Simulation summary

Compound	Space group	Case	Method	Result
rhombohedral MgTiN2	R-3m	-	an independent-particle absorption spectrum (r²SCAN, shifted to HSE06's gap)	maximum theoretical power conversion efficiency (PCE) of a solar absorber layer 50 nm thick 3.1 %; calculated offset of the absorption edge above E_g 1.28 eV
trigonal Ag2CrO2	P-3m1	-	r2SCAN	atomic volume 13.0 A^3/atom
trigonal Ra5Nb4O15	P-3m1	(01-12) surface plane	r2SCAN	surface formation energy 0.77 J m⁻²
orthorhombic Nd2Rh3Al9	Cmcm	(0 0 1) surface plane	r2SCAN	surface formation energy 1.58 J m⁻²